## Ba3In2O6 (I4/mmm)
LAK results
formation energy: -2.5 eV/atom

## Zr10CrW (P-1)
DFT-r2SCAN results
volume: 22 Å³/atom

## Mn5CoNi (R3m), -1% equibiaxial strain in (0001)
r2SCAN+rVV10 results
density of states within about 0.2 eV of the Fermi level: 1.313 states/eV per atom
energy relative to the unstrained cell: 4.239 meV/atom
mean in-plane stress, positive in tension: -6.984 GPa

## Ga7AlSe8 (P3m1)
HSE06+D3(BJ) results
volume: 24 Å³/atom

## ZnO (P3m1), +2.4% strain along the [11-20] axis, no transverse cell relaxation
DD-RSH-CAM results
calculated band gap: 3.1 eV
measured: unstrained ZnO (P63mc): band gap 3.2 eV (bulk)

## KAsS3 (Immm)
DFT-HSE06 results
remark: doubtful
electron effective mass: 1.16 m_e

## HgZn4S2Te3 (R3m), (0001) in-plane biaxial strain of +1%, no out-of-plane cell relaxation
DFT-r2SCAN results
mean distance to the nearest neighbour: 2.502 Å
shortest distance from Hg to its first shell of neighbours: 2.775 Å
longest distance from Hg to its first shell of neighbours: 2.779 Å

## Co3Fe2Pt (P3m1)
DFT-r2SCAN results
density of states within about 0.2 eV of the Fermi level: 0.787 states/eV per atom
spin polarisation near the Fermi level: -63.53 %
largest spin moment on one atom: 3.069 μB